Calculated properties

Formula	Space group	System	Method	Result
MgSnF6	R-3, rhombohedral	under 10 GPa pressure	GW (G₀W₀@r2SCAN)	theoretical smallest valence-to-conduction band gap at the same k-point 10.01 eV
LuAlH6	R-3m	-	HSE06	theoretical smallest valence-to-conduction band gap at the same k-point 3.854 eV; directional harmonic mean hole mass ⟨1/mh*⟩⁻¹ 0.439 m_0
Na2H11PO8	Pmn21, orthorhombic	[100] axis strained by +3%, remaining dimensions unchanged	CAM-B3LYP	theoretical smallest valence-to-conduction band gap at the same k-point 10.20 eV
Mg3Cd2ZnS6	P3m1	-	AM05	theoretical smallest valence-to-conduction band gap at the same k-point 1.756 eV
MgAgInTe3	Cm, monoclinic	-	HSE06	theoretical smallest valence-to-conduction band gap at the same k-point 1.216 eV
C12H14N4O2	P21/c, monoclinic	under 1.5 GPa pressure	HSE06+D3	theoretical smallest valence-to-conduction band gap at the same k-point 4.260 eV; directional harmonic mean hole mass ⟨1/mh*⟩⁻¹ 5.980 m_0
Sb2SeO6	Ccce, orthorhombic	-	HSE06	theoretical smallest valence-to-conduction band gap at the same k-point 2.545 eV; median optical transition energy 6.864 eV
B2PN	Amm2, orthorhombic	-	r2SCAN+rVV10	theoretical smallest valence-to-conduction band gap at the same k-point 1.154 eV